DFT results

compound; symmetry; functional; bulk modulus [GPa]
Hf5NbRu6; Immm; PBEsol; 219
TiAu2Zn2; Cmcm, No. 63; PET-MAD-S 1.6 (machine-learned potential); 127
YSc2Ti3Pt3; Amm2; SevenNet-l3i5 (machine-learned potential); 111
Y2Pd2Pt4Si; C2/m, No. 12; PET-MAD-S 1.6 (machine-learned potential); 152